| crystal | symmetry | method | result |
|---|---|---|---|
| C10H8Cl2N2OPb | C2 | r2SCAN+rVV10 | ρ_calc 2.55 g/cm3 |
| Ca3Pd2Ag7 | R-3m | r²SCAN | per-atom electron population of the occupied Pd(4d) states 9.6; band center ε_4d − EF of occupied Pd states -2.22 eV; per-atom electron population of the occupied Ag(4d) states 9.9; band center ε_4d − EF of occupied Ag states -5.03 eV |
| K2B2Se7 | C2/c | r2SCAN+rVV10 | energy separation between the two highest valence bands 0.12 eV |
| CaPb3Br8 | R-3m | r2SCAN+rVV10 shifted to the HSE06 gap | long-wavelength refractive index 2.09; high-frequency dielectric constant 4.37; refractive index at 589 nm 2.18; birefringence Δn at long wavelengths 0.084; Δn(589 nm) 0.095; constringence 17 |
| RbSbOSe | Cc | r2SCAN+rVV10 | average net Bader charge per Rb atom 0.83 e; average net Bader charge per Sb atom 1.46 e; average net Bader charge per O atom -1.29 e; average net Bader charge per Se atom -0.99 e |
| C6H18N4O7S2 | P-1 | r2SCAN+rVV10 | formation energy per atom -0.35 eV per atom |
| MnNi2Pt8 | C2/m | r²SCAN | absolute value of the spin moment μS at the Mn site (SOC included) 4.02 Bohr magnetons; absolute value of the spin moment μS at the Ni site (SOC included) 1.03 Bohr magnetons; absolute value of the spin moment μS at the Pt site (SOC included) 0.26 Bohr magnetons; total spin magnetization with SOC 8.04 μB per formula unit |
| LiZn2InS4 | I-42m | r²SCAN | unsigned quadrupole coupling constant (QCC) of Zn 2.36 MHz; highest Zn NQR frequency 0.708 MHz; electric field gradient Vzz at In -2.53 ×10²¹ V/m²; η of the EFG at In 0.00; unsigned quadrupole coupling constant (QCC) of In 47.2 MHz; highest In NQR frequency 7.86 MHz |